First-principles data

monoclinic Cu₃ScAl₂O₆ (space group C2/m) by r²SCAN-L (remark: doubtful: it includes the strain energy of another functional's geometry) → energy of mixing ΔE_mix (reference states: CuAlO₂ and CuScO₂, both in space group R-3m) 34.74 meV/atom